Formula; System; Functional; Remark; Result
bare α-Al2O3(0001); "C atom (in C5H7O2; bonded to H and 2 C) of reacted acetylacetone (enol) (split into C5H7O2 (on Al) and H (on O)), coverage 0.73 per nm²"; r²SCAN ΔSCF on r²SCAN+rVV10 geometries; other products may be lower; E_B(C 1s) (adsorbate-free surface E_vac = 0, calibrated to one experimental line) 289.82 eV
non-crystalline AlF3; ligand transfer F* + AlCl(CH3)2 → CH3* + AlFCl(CH3), which hands CH3 to a top Al atom (originally bonded to 5 F), 1.39 nm² cell; transition-state theory on rev-vdW-DF2//r²SCAN+rVV10; "r2SCAN+rVV10 missed its lab check on barriers; a higher saddle may lie on the way; one site of one small amorphous model; the barrier may be largely the molecule's release from another site; the products lie above the transition state"; "log10 k (k in s⁻¹) at 150 °C, starting from the adsorbed state -2.0; log10 k (k in s⁻¹) at 250 °C, starting from the adsorbed state 0.8; log10 k (k in s⁻¹) at 350 °C, starting from the adsorbed state 2.7"